According to r2SCAN+rVV10, the (10-11) surface plane of As₂CoO₆ (space group P-31m, no. 162) (6.1 Å film) (remark: not the ground state) has an E_vac − E_CBM of 5.12 eV.